Simulation summary

According to an optimally tuned hybrid (PBE-based, with a spin-orbit correction), KCuZnTe2 (#119) has a calculated difference between the minimum direct gap and the fundamental gap with the optimally tuned hybrid functional of 0.07 eV.
At the an optimally tuned hybrid (PBE-based, with a spin-orbit correction) level, Ba3Sc4O9 (#148) shows a calculated difference between the minimum direct gap and the fundamental gap with the optimally tuned hybrid functional of 0.22 eV.
According to an optimally tuned hybrid (PBE-based, with a spin-orbit correction), BaGa2GeS6 (P1) has a calculated difference between the minimum direct gap and the fundamental gap with the optimally tuned hybrid functional of 0.06 eV.
At the an optimally tuned hybrid (PBE-based, with a spin-orbit correction) level, NaLuS2 (R-3m) shows a calculated difference between the minimum direct gap and the fundamental gap with the optimally tuned hybrid functional of 1.10 eV.